Computed values

## HgSnBi$_2$, thin film exposing the (11-20) face, thickness ≈ 9 Å, indexed as {110} in the underlying cubic cell, Mg substituted for the outermost Hg
HISS results
workfunction: 4.3 eV

## FeIr$_2$Pt, thin film exposing the (100) face, ~8 Å thick, outermost Fe replaced by Co
LDA results
workfunction: 5.5 eV

## ScCoCuIn (F-43m), (110) surface, 8.8 Å film
r²SCAN results
remark: doubtful
workfunction: 4.0 eV

## NbSn$_2$S$_4$Se$_2$ (C2/m), two-dimensional (2D) nanosheet, 1-layer
r2SCAN+D3(BJ) results
workfunction: 5.6 eV

## Zr$_4$ZnInC$_2$(11-20) surface (P-6m2), 8.3-Å-thick slab
HSE06 results
workfunction: 3.0 eV

## Ba$_2$Sr$_2$Zn(101) surface (I4/mmm), 12.1-Å-thick slab
HSE06 results
workfunction: 2.4 eV

## La$_3$Al$_3$Si(010) surface (Imm2), 6.6-Å-thick slab
r²SCAN results
workfunction: 3.3 eV

## PtTa$_2$Se$_6$, two-dimensional (2D) nanosheet
HSE06 results
workfunction: 5.1 eV